DFT results

* (0001) surface of β-Si3N4 covered with NH2 (6.0 nm⁻²) and NH (6.0 nm⁻²), reaction N-H* + AlH3(NEtMe2) → N-AlH2(NEtMe2)* + H2 (first ligand exchange), slab area 1.50 nm² per cell: r2SCAN+rVV10 top of the slab's occupied states referenced to vacuum after the step once any gaseous product has left -3.94 eV, E_LUMO of the reacted slab vs. vacuum (any gas-phase product removed) -0.40 eV, change in outward dipole moment per cell from the pre-reaction to the post-reaction surface (any gaseous product removed) 0.26 e Å
* α-cristobalite SiO2(101) with a single-silanol density of 4.9 nm⁻², reaction O-H* + O-Ta(NMe2)4* → (O)2Ta(NMe2)3* + HNMe2 (later ligand exchange; following O-H* + Ta(NMe2)5 → O-Ta(NMe2)4* + HNMe2; the grafted Ta is bonded to one O of the surface), slab area 1.63 nm² per cell: r2SCAN+rVV10 highest occupied level of the slab relative to the vacuum level before the reaction -5.08 eV, E_LUMO of the slab vs. vacuum (before the step) -1.26 eV, top of the slab's occupied states referenced to vacuum after the step once any gaseous product has left -5.09 eV, E_LUMO of the reacted slab vs. vacuum (any gas-phase product removed) -1.86 eV